{"formula": "Ba2MgAu6Al", "sg": "R-3m", "case": "Sr substituting for Ba, 1 in 6", "xc": "MACE-MPA-0 (machine-learned potential)", "energy of substitution [eV]": 0.21}
{"formula": "AgGaHg2Te4", "sg": "I-42m", "case": "Sb replacing Te, 1 out of 16", "xc": "r2SCAN+SOC", "remark": "doubtful: it includes the strain energy of another functional's geometry", "energy of substitution [eV]": 0.88}